DFT results

Si(100)-(2×1), with one H on each dimer atom, etch step (*Si)2(*SiH)SiH + H(g) → (*Si)2SiH2 + *SiH• (H• breaking the Si-Si dimer bond; biaxially strained by -2%), 1.14 nm² cell
functional: r2SCAN+rVV10
change in zero-point energy from the separated reactants to the product: 0.17 eV

F-terminated Si₀.₅Ge₀.₅(100)-(2×1) surface with one F per dimer atom, etch step H(g) → H (on the site's own Si), with the surface's Ge-Si parted (the first reaction of H• near the Si-Ge dimer bond of (*Ge)2(*GeF)SiF), one Si at the site coordinated before the step to F at 1.59 Å and Ge at 2.38, 2.39 and 2.46 Å, 1.22 nm² simulation cell
functional: r2SCAN+rVV10
remark: its electronic state is in doubt; one random arrangement of the alloy
zero-point vibrational energy correction to the reaction energy, separated reactants to product: 0.20 eV

hydroxylated α-cristobalite SiO₂(101) (single silanols, 4.9 OH/nm²), reaction O-SiH(NMe2)2* + OH → O-Si(NMe2)2* + H2O (hydrogen abstraction by a radical; following O-H* + SiH(NMe2)3 → O-SiH(NMe2)2* + HNMe2; the grafted Si is bonded to one O of the surface), computational cell spanning 1.63 nm^2
functional: r2SCAN+rVV10
ZPE correction to the reaction energy from separated reactants to separated products: 0.09 eV